First-principles data

1. CaYAuAg (110) (F4̄3m, cubic), 10.1-Å-thick slab: r²SCAN surface energy σ 0.87 J m-2
2. half-Heusler ScPtSn (110), 9.0-Å-thick slab: r²SCAN surface energy σ 1.34 J m-2
3. HfTiCu (110) (I4mm, tetragonal), 6.4-Å-thick slab: r²SCAN surface energy σ 2.11 J m-2
4. Ti₂V₄W₃ (101̄1) (P3̄m1, trigonal), 10.2-Å-thick slab: vdW-DF-C09 electronic DOS in a window of about ±0.2 eV centered on the Fermi energy 1.310 states/eV per atom, spin polarization near the Fermi level 0.02 %, largest on-site spin moment 1.862 μ_B
5. Ti₅In₂Sb (I4/mmm, tetragonal): HSE12s electronic DOS in a window of about ±0.2 eV centered on the Fermi energy 0.579 states/eV per atom
6. LaCu2SnSb (P4/nmm), (110) surface, 8.8 Å film: PBEsol electronic DOS in a window of about ±0.2 eV centered on the Fermi energy 0.442 states/eV per atom
7. Cu2HgGeS2Te2 (Fmm2): r²SCAN electronic DOS in a window of about ±0.2 eV centered on the Fermi energy 0.071 states/eV per atom, Voigt–Reuss–Hill shear modulus 20.86 GPa, Young's modulus E in the Hill approximation 55.92 GPa, Voigt-Reuss-Hill Poisson ratio ν_VRH 0.340, aggregate compressional wave velocity V_P 3.733 km s⁻¹, aggregate shear-wave velocity V_S 1.837 km s⁻¹
8. SrRuIr₂Ga₄ (R3̄m, rhombohedral): r²SCAN unit cell dimension a 4.213 Å, unit cell dimension c 27.60 Å
9. Ti₄Rh₂Pt₂CuAg₃Al₄ (I4̄2m, tetragonal): r²SCAN cell volume per atom 15.1 Å³/atom
10. Hf₃GeO₈ (I4̄2m, tetragonal), Hf-site In (8-fold site), on 1 of 12 sublattice sites: PBEsol (remark: doubtful) energy of substitution 8.11 eV
11. YRh₂Bi₂ (010) (Pmmn, orthorhombic), 4.7-Å-thick slab: rev-vdW-DF2 workfunction 3.73 eV
12. PtPd₉Bi₂ (P4/mmm, tetragonal): HSE06 electronic DOS in a window of about ±0.4 eV centered on the Fermi energy 0.518 states/eV per atom
13. Ta₃W₂C₅ (010) (Immm, orthorhombic), 8.8-Å-thick slab: r²SCAN+D3(BJ) (remark: doubtful: it includes the strain energy of another functional's geometry) surface energy σ 1.82 J m-2
14. Ba₂N₆BrCl (Pm, monoclinic): MACE-MPA-0 (machine-learned potential) cell volume per atom 21.0 Å³/atom
15. InGaAl₄As₆ (P3m1, trigonal), As-site Se (site 1 of 6), on 1 of 24 sublattice sites: r²SCAN unit cell dimension a 4.062 Å, unit cell dimension c 20.04 Å, average nearest-neighbor distance at the 4-coordinate dopant site 2.585 Å, relative change in mean atomic volume 0.510 %
16. Gd₂AgZn (110) (P4/mmm, tetragonal), 5.1-Å-thick slab: r²SCAN workfunction 3.33 eV
17. chalcopyrite ZnSnAs2 (I-42d), Ge substituting for As, 1 in 16: LDA (remark: doubtful: it includes the strain energy of another functional's geometry) energy of substitution 0.92 eV
18. Hf2Zr7 (P-62m), Nb substituting for Zr (11-fold site), 1 in 21: HISS electronic DOS in a window of about ±0.4 eV centered on the Fermi energy 0.768 states/eV per atom
19. MgAl₂ (Fddd, orthorhombic), Al-site Ge (next to 8 Al and 4 Mg), on 1 of 16 sublattice sites: SG4 electronic DOS in a window of about ±0.4 eV centered on the Fermi energy 0.419 states/eV per atom
20. PtPd₂Ni₅ (Pmm2, orthorhombic), neutral Ni vacancy (site 4 of 5), vs. pure elements, 32 atoms/cell: r²SCAN defect formation energy 0.94 eV
21. ScNbCo2Sb2 (Pmn21), (110) surface, 11.3 Å film: HSE06 CBM depth below vacuum 3.47 eV
22. ThNAt (P4/nmm), sheet, 1 layer: optB86b-vdW E_vac − E_VBM 5.76 eV
23. InCoTiS₃ (P2₁/m, monoclinic), neutral S self-interstitial, vs. pure elements, 36 atoms/cell: PBEsol defect formation energy 0.21 eV
24. Na₂AgCl₃ (C2/m, monoclinic): N12 bulk modulus B 32 GPa
25. VTe₄ (P4/nbm, tetragonal): HSE06+D3(BJ) net spin moment 0.25 Bohr magnetons per atom
26. Sc₄CNO₂ (100) (I4/mmm, tetragonal), 11.2-Å-thick slab: MS1 (remark: doubtful) workfunction 2.08 eV
27. RuAsSe (P21), (100) surface, 11.2 Å film: r²SCAN surface energy σ 0.95 J m-2
28. Mo₂GaC MAX phase (101̄0), 7.9-Å-thick slab: HSE06 electronic DOS in a window of about ±0.2 eV centered on the Fermi energy 0.547 states/eV per atom
29. chalcopyrite ZnSiP₂, Zn-site Co, on 1 of 8 sublattice sites: PET-OMat-S (machine-learned potential) energy of substitution 1.17 eV
30. Y₂CoGa₂ (C2/m, monoclinic): PBEsol electronic DOS in a window of about ±0.4 eV centered on the Fermi energy 0.849 states/eV per atom
31. Nb₅Si₃ (I4/mcm, tetragonal), Nb-site Sc (site 3 of 3), x_Sc = 10%: OFR2 electronic DOS in a window of about ±0.4 eV centered on the Fermi energy 0.388 states/eV per atom
32. ZrTiGe₂O₈ (Cmm2, orthorhombic), Ge-site Pd (site 1 of 2), on 1 of 4 sublattice sites: GW (G0W0@HSE06) theoretical max. energy gap near E_F 3.071 eV, theoretical gap between the highest occupied and lowest unoccupied levels 3.071 eV